Calculated properties

[r2SCAN meta-GGA] W2NbSi6(110) slab (I4/mmm), slab thickness = 4.5 Å: electron work function = 4.32 eV
[HISS] CuAu5, (010)-oriented film, thickness ≈ 8 Å, indexed as {11-20} in the underlying hexagonal cell: electron work function = 4.91 eV
[r2SCAN+rVV10] Ta2ZrC(100) slab (Cmmm), slab thickness = 9.6 Å: electron work function = 4.55 eV
[HSE06 hybrid DFT] GaSrBa2(110) slab (P4/mmm), slab thickness = 11.6 Å: electron work function = 2.54 eV
[DFT (PBEsol)] TiRh3, (111) film, about 13 Å thick, with Zn for the outermost Rh: electron work function = 4.70 eV
[DFT (PBEsol)] Cu3Ir(11-20) slab (R-3m), slab thickness = 6.5 Å: electron work function = 4.67 eV
[r2SCAN meta-GGA] CoZr3Ge2(100) slab (Pnma), slab thickness = 5.3 Å: electron work function = 4.02 eV
[HSE06 hybrid DFT] Sn4Pt3(001) slab (C2/m), slab thickness = 10.8 Å: electron work function = 4.58 eV